Formula  Symmetry  System  Method  (PF/τ)_max (300 K) [×10¹⁰ W/(m K² s)]  (PF/τ)_max (600 K) [×10¹⁰ W/(m K² s)]  (PF/τ)_max (900 K) [×10¹⁰ W/(m K² s)]
SrO2  C2/c  holes  HSE06+SOC  29  41  41
rubidium hexachlorostannate  Fm-3m  holes  HSE06+SOC  26  42  50